DFT results

Compound; System; Functional; Remark; Result
the reaction Ir(CH2CHCH2)(CO)3* → Ir(CO)3* + CH2CHCH2* on Ir(211) precovered with 7.7 NH per nm²; 1.82 nm² cell; optB88-vdW//rev-vdW-DF2; "the same calculation in rev-vdW-DF2 missed its lab check on clean surfaces' barriers; an adsorbed state may be short-lived; it may split as it lands; the barrier may be far too high, as the path may not begin at the reactant's lowest pose"; activation barrier from the adsorbed reactant 1.17 eV
the reaction CH3CH2OH* → CH3CHOH* + H* on Mo(110) precovered with 1.7 PhEt per nm²; 1.75 nm² cell, PhEt: ethylbenzene; optB88-vdW//rev-vdW-DF2; "the same calculation in rev-vdW-DF2 missed its lab check on clean surfaces' barriers; the search may have missed a lower arrangement of the layer"; "activation barrier from the adsorbed reactant 0.76 eV; reverse activation barrier from the separately adsorbed products 1.10 eV"